RbLi2Br3 (space group No. 71)
functional: r2SCAN+rVV10
distance to the convex hull: 6 meV atom⁻¹
atomization energy per atom: 3.24 eV/atom
D$_{calc}$: 3.49 g/cc

Tl5Se2Br (space group I4/mcm)
functional: r2SCAN+rVV10
distance to the convex hull: 0.0 meV atom⁻¹
atomization energy per atom: 2.90 eV/atom
D$_{calc}$: 8.71 g/cc
formation energy with SOC: -0.498 eV/atom
measured: formation enthalpy -384.3 kJ/mol, or -0.4979 eV/atom (298 K, EMF)